DFT results

r²SCAN with semicore states gives a Zn atom (bonded to 3 O at 1.88 to 1.89 Å) in InGaZnO4 in the amorphous state (defect-free, quenched sample 3) (remark: such values missed their lab check; a learned potential made the glass) a ⁶⁷Zn quadrupolar coupling constant C_Q of 53.2 MHz.